[PBEsol] tetragonal MgSSe4Zn4 (space group I-4m2), +2% [001] uniaxial strain, lateral dimensions fixed: ΔE vs. the undeformed cell = 2.383 meV/atom, axial stress under uniaxial loading (tensile positive) = 1.694 GPa